With r2SCAN, we obtain for a Ga atom (bonded to 5 O; to 4 O without the defect; 3.13 Å from the defect) at interstitial H (charge +1; as a hydroxyl; nearest metals Ga at 2.4 Å, Ga at 2.5 Å, Zn at 2.7 Å, Ga at 3.0 Å and Ga at 3.1 Å) in non-crystalline InGaZnO4 (remark: not checked against measurements; a learned potential made the glass; without the cell's charged background, about 0.2 eV higher per unit of positive charge; with the core hole its sign may differ) an initial-state Ga 1s binding-energy shift (relative to its element's mean in the defect-free film) of 0.06 eV and an initial-state Ga 1s binding-energy shift (relative to the same atom without the defect) of -0.08 eV.